First-principles data

Crystal; Space group; Theory; Result
Bi₂CoZr₄; #140; DFT (r2SCAN); "Im ε_inter at ħω = 3 eV 14; Im ε_inter at ħω = 5 eV 12"
PtRu₂Sc₈; #44; DFT (r2SCAN); "Im ε_inter at ħω = 0.5 eV 50; Im ε_inter at ħω = 0.75 eV 25; Im ε_inter at ħω = 1 eV 15; Im ε_inter at ħω = 1.25 eV 22; Im ε_inter at ħω = 1.5 eV 27; Im ε_inter at ħω = 2 eV 19"